DFT results

Calculations on ordered AlAs₀.₂₅P₀.₇₅ [Pm-3m] with rSCAN yield an energy relative to the composition-weighted average of AlAs and AlP in their Fm-3m forms of 14.39 meV/atom.
Calculations on ordered AlAs₀.₅P₀.₅ [P4/mmm] with rSCAN (remark: doubtful: the cell and its end members may not have kept one structure) yield an energy relative to the composition-weighted average of AlAs and AlP in their Fm-3m forms of 18.68 meV/atom.